Q: What does DFT (PBE) give for TiBO3 [C2/c]?
A: The formation energy from the elements is -2.55 eV per atom.

Task: estimate the DFT (PBE) result for L12 Mn3Ir [Pm-3m].
Answer: V/N 12.5 Å³/atom

Task: estimate the r²SCAN+U result for orthorhombic FeSr2O4 [No. 64].
Answer: formation energy from the elements -2.52 eV per atom

Q: What does r²SCAN+rVV10 give for alpha-GeTe?
A: The crystal density is 6.12 g/cm^3 and the energy of cohesion is 3.33 eV per atom.
Experiment gives it a density of 6.2 g/cm³ (approximate) and a cohesive energy of 589 kJ/mol (heats of formation).

Q: What does DFT (r2SCAN) give for cubic RhCoVSi [No. 216]?
A: The maximum local magnetic moment is 1.52 μB, the magnetization is 0.71 T, the magnitude of the spin polarisation of the Fermi-level density of states is 100 % and the energy of the lowest non-ferromagnetic order relative to the ferromagnetic state is 77 meV per magnetic atom.

Task: estimate the DFT (r2SCAN) result for LaMnCuGe2 [Cccm].
Answer: net magnetic moment μ 0.00 Bohr magnetons per atom

Q: What does r²SCAN+U give for trigonal CoZn4O5 [No. 156]?
A: The formation energy from the elements is -1.61 eV per atom.

Q: What does the RPA on formation and cohesion (on PBEsol's orbitals) give for orthorhombic AuSr2N [No. 63]?
A: The cohesive energy E_coh from ACFDT-RPA is 3.42 eV per atom and the ΔEf^RPA is -0.66 eV per atom.

Q: What does r²SCAN+U give for orthorhombic VCuO4 [No. 74]?
A: The crystal density is 4.54 g/cm^3 and the ΔE vs. competing phases is 76 meV atom⁻¹.

Q: What does DFT (r2SCAN) give for La2Pt3Zn [P63/mmc]?
A: The V/N is 19.9 Å³/atom.

Q: What does r²SCAN+rVV10 give for CdCr2Te4 [R-3m]?
A: The formation energy from the elements is -0.38 eV per atom.

Q: What does DFT (r2SCAN) give for NdC4SeI [P-3m1]?
A: The crystal density is 4.20 g/cm^3, the ΔE vs. competing phases is 16 meV atom⁻¹ and the total density of states (TDOS) at EF is 0.00 per eV per atom.

Q: What does DFT (PBE) give for Zr2BSe [P63/mmc] (no spin)?
A: The calculated band-gap energy is 0.00 eV.

Task: estimate the PET-OMat, harmonic (on a structure that the potential relaxed and DFT didn't) result for RbCrHfF7 [Cmcm].
Answer: minimum optical mode frequency at Γ from a machine-learning force field (MLFF, imaginary modes negative) -32 cm^-1, highest zone-centre mode wavenumber from an ML force field neglecting LO/TO splitting 583 cm^-1, minimum phonon frequency over cell-doubling q-points with a machine-learned interatomic potential (negative values denote imaginary frequencies) -39 cm^-1, MLIP minimum phonon frequency ω_min (negative if imaginary, otherwise 0) -39 cm^-1 and upper limit of the phonon spectrum predicted by an ML potential 601 cm^-1

Task: estimate the hybrid DFT (HSE06) result for Cs3Au3As2 [P63mc].
Answer: calculated direct band gap 2.22 eV

Task: estimate the r²SCANh result for trigonal CuLi5Se3 [No. 156].
Answer: formation energy from the elements -1.24 eV per atom

Q: What does DFT (r2SCAN) give for trigonal Pd5BaH6 [No. 156]?
A: The modulus of rigidity (G) is 27 GPa and the modulus of elasticity is 75 GPa.

Q: What does DFT (r2SCAN) give for orthorhombic TaRhO4 [No. 65]?
A: The formation energy from the elements is -2.14 eV per atom.

Task: estimate the hybrid DFT (HSE06) result for LiCaAlF6 [P42nm].
Answer: net magnetic moment μ 0.00 Bohr magnetons per atom

Task: estimate the hybrid DFT (HSE06) result for Cs3As [Fm-3m].
Answer: calculated band-gap energy 1.31 eV

Task: estimate the r²SCAN+U result for NaMnVO4 [P-1].
Answer: maximum local magnetic moment 4.10 μB, magnetization 0.00 T and energy of the lowest non-ferromagnetic order relative to the ferromagnetic state -7 meV per magnetic atom

Task: estimate the DFT (r2SCAN) result for TiAuAl [P63/mmc].
Answer: crystal density 9.19 g/cm^3, energy of cohesion 4.46 eV per atom and total density of states (TDOS) at EF 0.57 per eV per atom

Q: What does r²SCAN+U+rVV10 give for tetragonal MnRb2BrCl4 [No. 123]?
A: The formation energy from the elements is -1.72 eV per atom.

Task: estimate the DD-r²SCANH with spin-orbit coupling result for orthorhombic MgBaSiS4 [No. 23].
Answer: calculated band-gap energy 5.37 eV